Computed values

Calculations on Tl3Pu2Br8 [C2/m] with r²SCAN+U yield an average QTAIM charge of Tl of 0.69 e, an average QTAIM charge of Pu of 1.75 e and an average QTAIM charge of Br of -0.70 e.